Computed values

Within DFT-PBEsol, the point defect V_S (q = 0) in UAsS [P4/nmm] (supercell of 24 atoms) is found to have an average nearest-neighbor outward relaxation at the defect site of 0.015 Å and a largest displacement magnitude among host-lattice atoms of 0.041 Å.
Within DFT (r2SCAN), the point defect Ni_Pd (14-fold site) in Mg2Pd4In3 intermetallic [P-3m1] (1/16 substitution) is found to have a density of states within about 0.4 eV of the Fermi energy of 0.349 states/eV per atom.
Nb2VC2 (niobium vanadium carbide) [P4/mbm] was studied in hybrid DFT (HSE06), where its transverse sound velocity vt of the polycrystalline aggregate equals 4.493 km/s and its θD from elastic constants equals 671.3 K.
Mn substituting for Li in LiH2AsOF6 [Imma] (1 in 4) was studied in r²SCAN+rVV10, where its M_tot per cell equals 4 μB and its maximum spin magnetic moment on a single atom equals 4.332 μB.
The point defect Pb_Y in delafossite YCuO2 [R-3m] (1/7 substitution) was studied in TM (remark: doubtful: it includes the strain energy of another functional's geometry), where its ΔE_sub equals 6.96 eV.
Ti3Ir2Pt [P4/mmm] was studied in DFT-PBEsol, where its bulk modulus B equals 235 GPa.
A film, in (010) orientation, of Sr3Al2Ge2 (strontium aluminum germanide) (ca. 7 Å thick, outermost aluminum exchanged for gallium) was studied in hybrid DFT (HSE06), where its calculated band gap equals 0.00 eV.
Within HSEsol, Sc3As2Se [C2/m] is found to have a density of states within about 0.4 eV of the Fermi energy of 0.244 states/eV per atom.